Simulation summary

PBE+D3 gives a neutral vacancy on the tellurium sublattice (next to 4 La and 1 Lu) in a sheet of LuLaTe6 (32-atom cell) (remark: doubtful) a work function of 4.76 eV.
DFT (PBE) predicts that the (0001) surface of beta-Sn3N4 [P63/m] (3.5 Å film) has a surface energy of 0.79 J/m².
DFT (PBEsol) gives Ba2ZrTiO6 [Fm-3m] a shear modulus (Hill average) of 107.0 GPa, a Young's modulus (Hill average) of 265.0 GPa, an energy of mixing from BaZrO3 and BaTiO3 in the Pm-3m structure of -3.359 meV/atom, a Poisson's ratio (Hill average) of 0.239, a longitudinal speed of sound in a polycrystal of 7.120 km/s and a transverse speed of sound in a polycrystal of 4.172 km/s.
DFT-LDA gives an oxygen atom occupying a nitrogen lattice site in Ti2CN [No. 166] (14.3% O) a density of states within about 0.4 eV of the Fermi level of 0.337 states/eV per atom.
HSE06 hybrid DFT gives a sheet of BN [P-6m2] (4 layers) (remark: doubtful) an ionization energy of 6.59 eV.
DFT (PBE) predicts that an antimony atom occupying a selenium lattice site in AgAlSSe [No. 160] (under +3% of biaxial strain in the (0001) plane (on the ordered crystal's own axes), 1 in 7) has a substitution energy of 1.03 eV.
AM05 gives the (110) surface of anatase HfO2 [I41/amd] (4.2 Å film) a surface energy of 1.93 J/m².
DFT-LDA predicts that the (11-20) surface plane of gamma-MoC (5.8 Å film) has a density of states within about 0.2 eV of the Fermi level of 0.568 states/eV per atom.
PET-OMat-S (machine-learned potential) gives Si3Ge3N8 [No. 6] a volume of 11.6 Å³ per atom.
DFT (PBEsol) predicts that a neutral vacancy on the hafnium sublattice in MgZn2-type HfAl2 (36-atom cell, Hf-rich) has a formation energy of 3.04 eV.
DFT-LDA gives the (100) surface plane of tetragonal ZrOS [No. 129] (5.4 Å film) an ionization energy of 5.98 eV.
PW91 gives a (110) film of LiCl (about 7 Å thick, with Ag for the outermost Li) an electron affinity of 4.04 eV.
DFT (PBE) gives the (11-20) surface plane of WMo3N4 [No. 187] (5.7 Å film) a work function of 4.36 eV.
DFT-LDA gives Pb2Sn2S2TeSe [No. 123] a lattice constant a of 4.222 Å, a lattice constant c of 6.007 Å, a density of 7.154 g/cm³, a mean distance to the nearest neighbour of 2.985 Å, a mean distance from Se to its 6 nearest neighbours of 2.991 Å and a mean distance from Te to its 6 nearest neighbours of 2.991 Å.
DFT (PBEsol) predicts that a (100) film of Ni2GeSi (about 9 Å thick, with Ti for the outermost Ge) has a density of states within about 0.2 eV of the Fermi level of 0.509 states/eV per atom.
AM05 predicts that a neutral vacancy on the potassium sublattice (12-fold site) in K3NbO8 [No. 121] (24-atom cell, from the pure elements) (remark: doubtful: it includes the strain energy of another functional's geometry) has a formation energy of 3.96 eV.
DFT (PBE) gives the (11-20) surface of CdHgZnS3 [P3m1] (6.1 Å film) a mean distance to the nearest neighbour of 2.407 Å, a distance between the film's outermost nuclei of 4.540 Å and a shortest distance between two atoms of 2.282 Å.
DFT (PBE) predicts that a (11-20) film of AgAl (about 9 Å thick, with In for the outermost Al) has a work function of 3.92 eV.
PET-OMAD-S (machine-learned potential) gives neutral antisite tantalum on the titanium sublattice in TaNbTiN3 [No. 143] (36-atom cell, from the pure elements) a formation energy of 0.60 eV.
DFT (PBEsol) predicts that the (010) surface of ZrTiSi2 [Pmn21] (20.1 Å film) has a work function of 2.66 eV.
r2SCAN meta-GGA predicts that an yttrium atom occupying a calcium lattice site in CaLa2S4 [No. 122] (1 in 4) has a lattice constant a of 8.648 Å, a lattice constant c of 8.740 Å, a mean distance from the doped site to its 8 nearest neighbours of 2.945 Å and a change in volume per atom of -0.883 %.
EAM (force field) predicts that the (0001) surface plane of dhcp Al [No. 194] (16.6 Å film) has a surface energy of 0.86 J/m². In the lab, Al (Fm-3m) shows a mean surface energy of 0.98 J/m² (solid-vapor surface).
revPBE gives RuNiSi4 [No. 123] a density of states within about 0.4 eV of the Fermi level of 0.353 states/eV per atom.
SevenNet-l3i5+D3(BJ) (machine-learned potential) predicts that the (11-20) surface of CdMgSSe [R3m] (4.2 Å film) has a surface energy of 0.53 J/m².